At the PET-OMat-S+D3(BJ) (machine-learned potential) level, the (11-20) surface of InAl2P3 (P3m1) (4.0 Å film) shows a surface formation energy of 0.83 J/m². According to MACE-MPA-0 (machine-learned potential), Sc₃Ga₂B₄Al₃N₁₂ (P3, No. 143) has a formation enthalpy of -0.94 eV atom⁻¹. According to DFT-HSE06, SnPbGe2Se4 (Pm) (remark: doubtful: it includes the strain energy of another functional's geometry) has a SnGeSe₂–PbGeSe₂ mixing energy (Pmn21 endmembers as reference) of -22.34 meV/atom. According to PBE0@PBE, a sheet of Janus SnSSe (P3m1) (5 layers) (remark: doubtful) has an E_vac − E_VBM of 7.26 eV.